Compound	Symmetry	Case	Functional	Remark	Result	expt.
Ca2Ni2Rh	Immm	-	phonons alone in r2SCAN, at 300 K	-	electron MFP at room temperature (r²SCAN, incl. SOC correction if any) 17.0 nm; phonon-limited electrical resistivity at room temperature (r2SCAN, including any spin-orbit correction) 13.91 μΩ-cm	-
spinel ZFO	Fd-3m	temperature: 300	r²SCAN	without scattering by spins	r2SCAN-BTE phonon thermal conductivity at room temperature, maximised over all directions 15.03 W/m·K; r2SCAN-BTE orientationally averaged lattice thermal conductivity at room temperature in the isotopically pure limit 15.14 W/m·K; lattice thermal conductivity along the a axis at room temperature from the Boltzmann transport equation with r2SCAN 15.03 W/m·K; component of the lattice thermal conductivity tensor along b at room temperature (DFT-r2SCAN, BTE) 15.03 W/m·K; c-axis κ_lat at room temperature from first-principles Boltzmann transport (r²SCAN) 15.03 W/m·K	thermal conductivity 0.0406 W/(cm K) (ceramic, 293 K, sintered at 1300 C), thermal conductivity 6.28 W/(m K) (spinel, 298 K, approximate)
Cd₄Te₃Se	Pmm2	-	r2SCAN+rVV10	-	r2SCAN-BTE phonon thermal conductivity at room temperature, maximised over all directions 3.91 W/m·K	-
ScInTe₃	Cmc2₁	-	HSE06+D3	-	calculated minimum direct energy gap 1.14 eV; ρ_calc 5.84 g/cm³; decomposition energy ΔEd (compound minus competing phases) 22 meV/atom	-
AgGaSnS₄	I-4	-	HSE06 with spin-orbit coupling where it matters, at 300 K	-	m*_DOS,h (HSE06) 9.69 m0	-
Sc6Se5S	C2/m	-	r²SCAN	-	bulk elastic modulus 84 GPa	-
(100) Hf₂ZrN₄ surface	Pnma	-	r2SCAN+rVV10	-	surface energy per unit area 2.1 J m⁻²	-
1:2 ordered perovskite barium calcium niobate	-	-	r2SCANh, of the electrons alone, at long wavelengths	-	birefringence δ 0.042; refractive index 2.053	-
La₂InTe	Cmcm	-	r²SCAN	without scattering by electrons; metallic, and in good metals electrons carry most of the heat; the lattice part leaves out scattering by electrons, so may be too high	lattice thermal conductivity along the a axis at room temperature from the Boltzmann transport equation with r2SCAN 8.27 W/m·K; component of the lattice thermal conductivity tensor along b at room temperature (DFT-r2SCAN, BTE) 2.85 W/m·K; c-axis κ_lat at room temperature from first-principles Boltzmann transport (r²SCAN) 8.40 W/m·K; r2SCAN-BTE orientationally averaged lattice thermal conductivity at room temperature in the isotopically pure limit 6.56 W/m·K; r2SCAN-BTE phonon thermal conductivity at room temperature, maximised over all directions 8.40 W/m·K	-
Pd2SbTe	P-6m2	-	r2SCAN+rVV10	-	total magnetic moment per atom 0.0 μ_B/atom	-
ScGaO₃	C2/m	temperature: 300	Boltzmann equation in PET-MAD, on a structure that the potential relaxed and DFT didn't	-	coherence fraction κC/κL at room temperature (MLIP, BTE) 1.59 %; relative contribution of four-phonon processes to the scattering of heat-carrying modes at room temperature, from the Boltzmann transport equation with a machine-learned potential 4.5 %; phonon MFP at 50% of cumulative κL at room temperature from the Boltzmann transport equation with an MLIP 51.7 nm; MLIP lattice thermal conductivity in the a direction at room temperature from the phonon BTE 13.33 W/m·K; lattice thermal conductivity along the b axis at room temperature from the Boltzmann transport equation with a machine-learning potential 28.71 W/m·K; lattice contribution to the c-axis thermal conductivity at room temperature from Boltzmann transport theory with a machine learning potential (MLP) 16.26 W/m·K	-
Th4SiBi3	P2/c	-	Meep, on r2SCAN+rVV10	-	wire-grid extinction ratio (ER) at λ = 193 nm 15.1 dB; transmission of the wire grid at 193 nm 32 %	-
LaZnPO	R-3m	-	HSE	-	lattice thermal conductivity along the most conductive direction at room temperature from the Boltzmann transport equation with HSE06 10.00 W/m·K	-
SrZnB2O5	C2	-	r²SCAN	-	calculated minimum direct energy gap 4.73 eV	-
Fe₁₃Si₃	Pm-3m	transition: Curie	r²SCAN	-	energy of the spin-disordered state relative to the magnetically ordered state 231 meV per spin; fraction of the local moment magnitude retained in the spin-disordered state 92 %; change in pressure from ordered to disordered local moments -0.9 GPa	-
Y₆TeO₁₂	R-3	-	r²SCAN	-	high-frequency dielectric constant ε∞ (r2SCAN) 3.86	-
Ruddlesden–Popper Ba₃Sn₂O₇	-	-	HSE	-	calculated band gap Eg 3.6 eV	-
Al₃Se₄	P-43m	-	r2SCAN+rVV10	-	total magnetic moment per atom 0.0 μ_B/atom	-
Ni₂FeSbO₆	R3	-	r2SCAN+U, for one domain at 0 K	-	unsigned longitudinal piezoelectric modulus d in the c direction 0.4 pC/N	-
Cs3NaS2	P21/m	temperature: 600, bands: hse06, carriers: electrons, doping: 19	AMSET without the carriers' screening of phonons (r2SCAN's bands fitted to HSE06's, with spin-orbit coupling)	-	μn at 600 K from AMSET 12 cm² V⁻¹ s⁻¹; AMSET electron mobility along the second-best axis at 600 K 12 cm² V⁻¹ s⁻¹; POP share of the total electron scattering rate at 600 K (pure crystal) 99 %; polar optical phonon scattering rate of electrons in the pure crystal at 600 K 411.4 per ps; μn from AMSET at 600 K and 10¹⁹ electrons/cm³ 10 cm² V⁻¹ s⁻¹; σ (AMSET, ne = 10¹⁹ cm⁻³, T = 600 K) 17 S/cm	-
paralaurionite (lead hydroxide chloride)	-	-	r2SCAN+rVV10	-	bulk elastic modulus 38 GPa	-
SrGa2Te4	Cccm	-	r2SCAN+rVV10	-	shear modulus G 17.9 GPa; Young's modulus 44.3 GPa	-
antiperovskite La₃AlN	Pm-3m	-	r²SCAN	-	⟨ε2^inter⟩ (λ = 800–2500 nm) 22.3; mean absorption cross section per unit volume of a small sphere in water at wavelengths from 700 to 1350 nm 3.8 μm² per μm³; mean absorption cross section per unit volume of a small sphere in water at wavelengths from 400 to 700 nm 24.0 μm² per μm³	-
Ag₂SiS₃	P2₁/c	-	r²SCAN	-	absorption length at 30.4 nm (TDDFT) 28.8 nm; absorption length at 58.4 nm (TDDFT) 14.7 nm; R(30.4 nm) from TDDFT 0.33 %; R(58.4 nm) from TDDFT 6.6 %	-
CdAl₄Sb₄S	R3m	-	HSE	-	calculated minimum direct energy gap 1.34 eV	-
Cu₂ZnSiSeS₃	Cm	-	HSE	-	mean atomic volume 19 Å³/atom	-
Zn₈TeSe₇	F-43m	-	HSE	-	ρ_calc 5.23 g/cm³; decomposition energy ΔEd (compound minus competing phases) 13 meV/atom	-
BeSiBiP	Cc	-	r²SCAN	-	Debye velocity vD 3.40 km/s; maximum speed of sound in any direction 5.42 km/s; lowest elastic wave velocity along any direction 2.62 km/s; polycrystalline acoustic impedance 27.6 MRayl; amorphous limit of the lattice thermal conductivity at room temperature from the Cahill model 0.75 W/m·K	-
Zr2Au	C2/m	-	r²SCAN	-	ρ_calc 9.98 g/cm³; decomposition energy ΔEd (compound minus competing phases) -4 meV/atom; E_coh per atom 5.39 eV atom⁻¹; D(EF) 0.47 per eV per atom	-
BaY₂S₄	Pnma	-	r²SCAN	-	ρ_calc 4.07 g/cm³; decomposition energy ΔEd (compound minus competing phases) -74 meV/atom; E_coh per atom 5.64 eV atom⁻¹	density 4.1 g/cm³ (CaFe2O4 type, pycnometry)
LaMnGaO₅	Pbam	-	r2SCAN+U	-	bulk elastic modulus 179 GPa	-
AlNbO4	P2/c	-	HSE	-	ion-clamped dielectric constant 4.35; lowest Γ-point optical vibrational wavenumber 156 1/cm; wavenumber of the highest vibrational mode at the Brillouin zone center with TO–LO splitting 894 1/cm	-